Calculated properties

triclinic SrAg8Ga4 (No. 2), substitutional In impurity at the Ag site (10-fold site), 1 in every 16 substituted | DFT (LDA) | density of states within about 0.4 eV of the Fermi level 0.313 states/eV per atom
orthorhombic Ca2Ag(110) slab (No. 62), slab thickness = 3.5 Å | PET-OMAD-S (machine-learned potential) | surface energy 0.6 J/m²
triclinic ordered Zn0.5Cd0.5Sn0.5Ge0.5As2 (No. 1) | DFT-r2SCAN | density 5.483 g/cm³ | mean distance to the nearest neighbour 2.493 Å | lattice constant a 7.157 Å | lattice constant b 7.163 Å | lattice constant c 13.19 Å | mean distance from Ge to its 4 nearest neighbours 2.453 Å
monoclinic La3Pt2Si4 (No. 12), neutral Si self-interstitial, 27-atom cell, chemical potentials of the pure elements | PET-MAD-S 1.6 (machine-learned potential) | defect formation energy 1.5 eV
rhombohedral InSe | TPSSh | calculated widest gap near the Fermi level 1.097 eV | calculated gap between filled and empty levels 1.097 eV [measured: band gap = 1.32 eV (rhombohedral, indirect)]
rhombohedral Na2PbCdCl6 (No. 146), neutral Cl vacancy (site 1 of 2), 30-atom cell, chemical potentials of the pure elements | PET-OMat-S (machine-learned potential) | defect formation energy 3.1 eV
LN-type ZnSnO3, substitutional Ge impurity at the O site, 1 in every 24 substituted | DFT-HSE06 (remark: doubtful: the cells may differ in a second way, such as a distortion that only some of them made, so their differences needn't come from the stated change) | mean distance from the doped site to its 4 nearest neighbours 2.310 Å
hexagonal Sc8Te(10-10) slab (No. 189), slab thickness = 7.2 Å | r2SCAN+SOC (remark: doubtful: it includes the strain energy of another functional's geometry) | surface energy 1.4 J/m²